When triclinic ZnInGaSe3Te [P1] (P1 order with 67% unlike pairs) is calculated with r²SCANh (remark: doubtful: it includes the strain energy of another functional's geometry), the relative energy taking the P1 atomic ordering with 100% unlike-species pairs as zero is 5.776 meV atom⁻¹.

When triclinic ordered Cd0.5Hg0.5VO3 [P1] is calculated with PET-OMat-S (machine-learned potential), the relative energy taking the P1 atomic ordering with 100% unlike-species pairs as zero is 9.882 meV atom⁻¹.

We ran HSE06 on MgGaAlSe2TeS [P1] (P1 order with 67% unlike pairs) and found that its relative energy taking the P1 atomic ordering with 100% unlike-species pairs as zero is 1.451 meV atom⁻¹.